We ran r2SCAN+rVV10 on a surface Hf atom (bonded to 6 O, and to Br of the adsorbate; 1.9 Å below the adsorbate-free surface's top heavy atom) beside intact adsorbed HBr on hydroxylated monoclinic HfO₂(1̄11) surface (2.3 terminal OH/nm², 2.3 bridging OH/nm²) (0.76 nm⁻² coverage) (remark: at best metastable, as a reacted form is lower) and found that its min. Hf-O bond distance is 2.00 Å, its length of the longest hafnium–oxygen bond is 2.25 Å and its d(Hf–Br_ads) is 3.20 Å.

When a Hf atom (in C2H8GaHfO3; bonded to 3 O, and to 2 O of the surface) of the adsorbed product of the step Hf-O-H* + GaMe3 → Hf-O-GaMe2* + CH4 (earlier: HfCl4 binds at O-H and loses Cl as HCl, then H2O replaces the grafted group's Cl with OH, releasing HCl (three times)) on SiO₂(101) (α-cristobalite, single SiOH: 4.9 nm⁻²) (0.61 nm⁻² coverage) is calculated with r2SCAN+rVV10 (remark: the product may have lower forms), the min. Hf-O bond distance is 1.95 Å, the length of the longest hafnium–oxygen bond is 2.03 Å, the minimum Hf–O bond distance to the substrate is 1.94 Å, the largest Hf(adsorbate)–O(surface) bond distance is 2.29 Å and the vertical position with respect to the top non-H surface atom prior to adsorption is 1.1 Å.